Sr2Sn, (001)-oriented film, roughly 10 Å in thickness, outermost Sr sites occupied by Ca / HISS / conduction band minimum below the vacuum level: 2.4 eV
KO (Cmce), (110) surface, 7.2 Å film / r2SCAN+D3(BJ)-ATM / conduction band minimum below the vacuum level: 0.6 eV
rhombohedral Y2ScAlO6(11-20) slab (R-3), 5.5 Å thick film / r²SCAN / conduction band minimum below the vacuum level: 2.1 eV
orthorhombic NaAuO2(100) slab (Cmcm), 7.2 Å thick film / r2SCAN+D4 / conduction band minimum below the vacuum level: 3.6 eV
Sb2Te5 (C2/m), sheet, 1 layer / HISS+SOC / conduction band minimum below the vacuum level: 4.2 eV
orthorhombic SrAu2SiSe4(100) slab (I222), 6.6 Å thick film / SCAN+rVV10 / conduction band minimum below the vacuum level: 3.2 eV
beta-Ag2CdI4(101) slab (I-42m), 5.7 Å thick film / HISS / conduction band minimum below the vacuum level: 3.1 eV
tetragonal ordered Ga0.6Al0.4As0.4Sb0.6(100) slab (I-4m2), 8.4 Å thick film / r²SCAN (remark: doubtful: the cells may differ in a second way, such as a distortion that only some of them made, so their differences needn't come from the stated change) / conduction band minimum below the vacuum level: 4.1 eV
orthorhombic K2AgVS4(010) slab (Fddd), 16.1 Å thick film / LDA / conduction band minimum below the vacuum level: 4.2 eV
Mg2Al2S2Se3 (P-3m1), sheet, 1 layer / r2SCAN+rVV10 / conduction band minimum below the vacuum level: 2.9 eV
LaPtBi (P63mc), (11-20) surface, 9.4 Å film / r²SCAN / conduction band minimum below the vacuum level: 3.5 eV
orthorhombic ordered CdS0.5Te0.5(100) slab (Pmn2_1), 13.1 Å thick film / r²SCAN / conduction band minimum below the vacuum level: 4.1 eV